First-principles data

At the r²SCAN+rVV10 level, W₄O₆I₅Br₃ in P1, no. 1 shows an energy relative to the composition-weighted average of W₂O₃I₄ and W₂O₃Br₄ in their C2/m forms of -4.095 meV atom⁻¹.